Simulation summary

r2SCAN meta-GGA run on Y6RhAl2 in P-62m, #189 finished: colour CIELAB (L*) = 73, colour CIELAB (a*) = 1, colour CIELAB (b*) = -1, colour CIELAB (C*) = 2
r2SCAN meta-GGA run on Sc4MgRh2Ga in R-3m, #166 finished: colour CIELAB (L*) = 66, colour CIELAB (a*) = 3, colour CIELAB (b*) = -6, colour CIELAB (C*) = 7
r2SCAN meta-GGA run on BaRh5P2 in Immm, #71 finished: colour CIELAB (L*) = 79, colour CIELAB (a*) = 0.00, colour CIELAB (b*) = 3, colour CIELAB (C*) = 3
r2SCAN meta-GGA run on Ca6InO8 in Fm-3m, #225 finished: colour CIELAB (L*) = 42, colour CIELAB (a*) = -12, colour CIELAB (b*) = 11, colour CIELAB (C*) = 17